{"compound": "gaseous NbO2", "system": "name: niobium dioxide", "method": "r²SCAN-D4//ωB97X-D3(BJ)", "remark": "not checked against measurements", "first vertical ionization energy [eV]": 7.92, "E(neutral) − E(anion) with both at the neutral equilibrium geometry [eV]": 1.58, "adiabatic EA [eV]": 1.66, "anion VDE [eV]": 1.67}